Computed values

| compound | case | functional | remark | result |
|---|---|---|---|---|
| amorphous Si3N4 with 4.3 NH2 and 4.3 NH per nm² | etch step (*N)2(*NH)Si(NH2) + HF(g) → (*N)2(*NH)SiF + NH3(g) (HF replacing NH2, with a neighbouring group of the surface as the proton's relay), at the Si that starts bonded to N at 1.71, N at 1.71, N at 1.81 and N at 1.85 Å, whose 1.71 Å bond breaks, 1.16 nm² cell | rev-vdW-DF2//r²SCAN+rVV10 | not checked against measurements; its edge-sharing tetrahedra may be unusually reactive; one patch of a glass that a learned potential made; one site of one small amorphous model; other bonds change too; the surface is metastable, as it has a lower form | energy of the separated products relative to the separated reactants -0.89 eV; adsorbed product complex energy with respect to the isolated reactants -1.23 eV; energy required to desorb the volatile reaction product 0.33 eV |
| Zr2Al2O7 with an amorphous structure | reaction Al-O + HF → Al-F + H-O of one molecule with one Al-O bond, lowest identified by screening such bonds | PBE0-D3(BJ) on r²SCAN+rVV10 geometries | the same calculation in r2SCAN+rVV10 missed its lab check on reaction energies; a learned potential made the glass; the search is unsure in glasses with a metal; the attacked bond doesn't fully break | ΔE_rxn (vs. free molecule + empty glass, negative = favourable) -1.17 eV |
| HCHO(a) → CH2(a) + O(a) on the Si-terminated (111) face of CoSi2 | - | r²SCAN+rVV10//rev-vdW-DF2 | not checked against measurements | ΔE_rxn (species adsorbed separately) -0.50 eV |
| O-O bond scission in adsorbed O2 to give 2 O* on Ru(0001) precovered by 11.8 O nm⁻² | in-plane cell area 1.02 nm² | optB88-vdW//rev-vdW-DF2 | not checked against measurements | ΔE_rxn (species adsorbed separately) -2.62 eV |
| CH3NCH2* → CH3NCH* + H* on Al/Sc-terminated Al3Sc(111) | - | optB88-vdW//rev-vdW-DF2 | not checked against measurements | ΔE_rxn (species adsorbed separately) 0.07 eV |
| bond scission of adsorbed CH2OH that gives HCHO* and H* on rhodium (211) | - | rev-vdW-DF2 | not checked against measurements | ΔE_rxn (species adsorbed separately) -0.22 eV |
| 2×1 reconstruction of the clean Si(001) surface | reaction SiH4(g) → SiH3* + H* (dissociative adsorption) at facing atoms of two dimer rows (bare Si and bare Si), A = 2.36 nm² per surface cell | r²SCAN+rVV10 | not checked against measurements; a state with two lone dangling bonds may have a lower, spin-polarized form | energy of the product relative to the separated reactants -2.07 eV |
| bare Pt(111) | reaction [C6H6N]H* + HfCl4 → [C6H6N]HfCl3* + HCl at a full inhibitor layer of aniline (bound by aniline → aniline*; 1.8 per nm²), 1.67 nm² cell | optB88-vdW//r²SCAN+rVV10 | not checked against measurements | energy of the separated products relative to the separated reactants 0.74 eV |
| reaction cyclo[C(CH2CH3)CH2CH2CHCH]* → EtCpH* + H* on Al/Ir-terminated IrAl(110) | EtCpH: 1-ethylcyclopentadiene | r²SCAN+rVV10//rev-vdW-DF2 | not checked against measurements | ΔE_rxn (species adsorbed separately) -0.83 eV |
| clean (100)-oriented TiN surface | reaction Hthd → C11H19O2* + H* (by C-H scission, with the H going to the surface's N; Hthd = 2,2,6,6-tetramethyl-3,5-heptanedione (enol)), A = 1.78 nm² per cell | optB88-vdW//r²SCAN+rVV10 | not checked against measurements | reaction energy from the separated reactants to the adsorbed products -0.17 eV |
| amorphous HfO2 (6.7 F nm⁻²) | etch step *HfF4 + *O + HF(g) + H2O(g) → *HfF4-F + *O-H + H2O(g) (HF splitting its H-F bond over HfF4 and O, with H2O as the proton's relay), Hf site with initial d(Hf–O) = 1.96, 2.03, 2.03 Å and d(Hf–F) = 2.16, 2.18, 2.25, 2.43 Å, 1.19 nm² supercell | r²SCAN+rVV10 | not checked against measurements; one patch of a glass that a learned potential made; one site of one small amorphous model; other bonds change too; the product isn't quite the equation's; the surface is metastable, as it has a lower form | net reaction energy including product desorption, relative to the separated reactants -1.46 eV; final-state energy before desorption, relative to the separated reactants -2.10 eV; reaction energy of the product desorption step 0.64 eV |
| O loss from HCHO* to give CH2* and O* on the Si-terminated (10-11) facet of hexagonal-phase MoSi2 | - | RPBE//rev-vdW-DF2 | not checked against measurements | ΔE_rxn (species adsorbed separately) -1.03 eV |
| amorphous TiO2 with 4.1 OH per 100 Å² of surface | reaction O-H* + Mo(cht)(CO)3 → O-Mo(CO)3(cht·H)* (Mo(cht)(CO)3 = tricarbonyl(cycloheptatriene)molybdenum), A = 1.46 nm² per cell | ωB97M-V//r²SCAN+rVV10 | not checked against measurements; one patch of a glass that a learned potential made | reaction energy from the separated reactants to the adsorbed products -1.03 eV |
| Al(C2H5)2F* → Al(C2H5)F* + C2H5* step on the Al-terminated (110) facet of γ-TiAl | - | optB88-vdW//rev-vdW-DF2 | this method puts whole depositions too far uphill | ΔE_rxn (species adsorbed separately) -0.01 eV |
| reaction AlH2(Me-amd)* → AlH(Me-amd)* + H* on Al/Ni-terminated NiAl(110) | Me-amd: N,N'-dimethylacetamidinate | optB88-vdW//rev-vdW-DF2 | this method puts whole depositions too far uphill | ΔE_rxn (species adsorbed separately) -0.15 eV |
| reaction dmap* + NH3* → Hdmap* + NH2* on Cu(111) | Hdmap: 1-dimethylamino-2-propanol, dmap: 1-dimethylamino-2-propoxide | optB88-vdW//rev-vdW-DF2 | not checked against measurements | ΔE_rxn (species adsorbed separately) 0.84 eV |
| unmodified β-Ga2O3(010) surface | ligand transfer O* + Hhfac → O-H* + hfac*, which hands hfac to a top Ga atom (originally bonded to 3 O), surface area of 1.37 nm² per cell | rev-vdW-DF2//r²SCAN+rVV10 | not checked against measurements; the surface is metastable, as it has a lower form | E(product) − E(separated reactants) -2.51 eV; reaction energy (from the separated reactants to the product, in the surface's lowest form found) -2.60 eV |
| reaction cyclo[C(CH2CH3)CH2CH2CHCH]* → EtCpH* + H* on Mo(110) | EtCpH: 1-ethylcyclopentadiene | r²SCAN+rVV10//rev-vdW-DF2 | not checked against measurements | ΔE_rxn (species adsorbed separately) -0.59 eV |
| (0001)-oriented α-Al2O3 with a hydroxylated surface, 15.3 bridge-bonded OH per nm² | reaction O-H* + SiH(NMe2)3 → O-SiH(NMe2)2* + HNMe2 (first ligand exchange), A = 1.37 nm² per surface cell | ωB97M-V//r²SCAN+rVV10 | not checked against measurements | overall reaction energy, from separated reactants to separated products -0.95 eV; product-complex energy relative to the separated reactants (products adsorbed, not yet desorbed) -1.22 eV; E_des (product) 0.27 eV |
| bare nickel (100) facet | etch step HCl(g) → Cl (on 4 Ni) + H (on 2 Ni) (HCl breaking its H-Cl bond), surface area of 0.96 nm² per cell | RPBE//r²SCAN+rVV10 | not checked against measurements | E(product) − E(separated reactants) -1.38 eV |
| CH3CH2CH* → CH3CH2C* + H* on C49 TiSi2(021) (Si-terminated, a < c < b setting) | - | rev-vdW-DF2 | not checked against measurements | ΔE_rxn (species adsorbed separately) -0.31 eV |
| the reaction NH* + O* → OH* + N* on Al-terminated Al3Ta(110) | - | rev-vdW-DF2 | not checked against measurements | ΔE_rxn (species adsorbed separately) 1.00 eV |
| amorphous InGaZnO4 with 6.9×10¹⁴ OH/cm² | reaction O-H* + O-AlMe(OiPr)* → (O)2Al(OiPr)* + CH4 (later ligand exchange; following O-H* + AlMe2(OiPr) → O-AlMe(OiPr)* + CH4; the grafted Al is bonded to two O of the surface), A = 1.16 nm² per surface cell | RPBE//r²SCAN+rVV10 | not checked against measurements; one patch of a glass that a learned potential made | reaction energy to the separated products 0.06 eV; reaction energy to separated products at the most favourable site found -0.26 eV; E_rxn, adsorbed final state, no desorption 0.18 eV; E_des (product) -0.12 eV |
| reaction CuCl* → Cu* + Cl* on Al-terminated θ-CuAl2(001) precovered with 2.7 Al per nm² | in-plane cell area 1.46 nm² | r²SCAN+rVV10//rev-vdW-DF2 | this method puts whole depositions too far uphill; the surface itself rearranges; an adsorbed state may be short-lived | ΔE_rxn (species adsorbed separately) -0.40 eV |
| the reaction SiH2* → SiH* + H* on Ir(111) | - | RPBE//rev-vdW-DF2 | not checked against measurements | ΔE_rxn (species adsorbed separately) -0.83 eV |
| bare (10-10) surface of wurtzite ZnO | etch step COF2(g) → COF (on 1 O and 1 Zn) + F (on 2 Zn) (COF2 breaking its C-F bond), simulation cell of 1.34 nm² | rev-vdW-DF2//r²SCAN+rVV10 | not checked against measurements | E(product) − E(separated reactants) -2.09 eV |
| organosilicate glass (SiCOH) with CH3/Si = 1 (Si22C22O33H66 model) | reaction Si-CH3 + HF → Si-F + CH4 of one molecule with one Si-CH3 bond, for one 1.86 Å Si–C bond selected for low transition-state energy, attacked Si coordinated by 2 O and 2 C, leaving C by 3 H and 1 Si, at 110°, 111° and 112° to the breaking bond | r²SCAN+rVV10 | this method missed its lab check on reaction energies; the glass is a bond-switching model | E(reacted glass) + E(gas-phase by-product) − E(pristine glass) − E(gas-phase reactant) -1.68 eV |
| adsorbate-free InN(11-20) | reaction Si (adatom) + In (top layer) → Si (top layer) + In (adatom) (an adatom's exchange into the top layer), A = 1.40 nm² per surface cell | r²SCAN+rVV10 | not checked against measurements | E_rxn -2.42 eV; reaction energy to the product, at the best site found -3.18 eV |
| surface reaction SiBr2Cl(a) → SiBr2(a) + Cl(a) on the Si termination of TiSi(210) (unit cell axes b < c < a) | - | r²SCAN+rVV10//rev-vdW-DF2 | not checked against measurements | ΔE_rxn (species adsorbed separately) -0.09 eV |
| SiF2N(CH3)2* → N(CH3)2* + SiF2* on Si-terminated RhSi(011) (MnP type, lattice parameters b < a < c) | - | RPBE//rev-vdW-DF2 | not checked against measurements | ΔE_rxn (species adsorbed separately) 0.19 eV |
| methylated amorphous SiO2 with 2.8 Si-CH3/nm² and 1.4 OH/nm² (model of SiOCH) | reaction Ru(tmm)(CO)3 → Ru(tmm)(CO)2* + CO (Ru(tmm)(CO)3 = tricarbonyl(trimethylenemethane)ruthenium) at a full inhibitor layer of butyltrihydroxysilane (bound by Si(nBu)(OH)3 → SiC4H11O3* + H*; 2.8 per nm²), less one molecule per cell,, A = 1.45 nm² per cell | HSE06-D3(BJ)//r²SCAN+rVV10 | not checked against measurements; one patch of a glass that a learned potential made; the slab may have a lower form | reaction energy from the separated reactants to the adsorbed products 1.10 eV; energy of the separated products relative to the separated reactants 1.31 eV |
| reaction CoCl2* + Si* → CoCl* + SiCl* on Co/Si-terminated CoSi(100) | - | rev-vdW-DF2 | this method puts whole depositions too far uphill | ΔE_rxn (species adsorbed separately) 0.44 eV |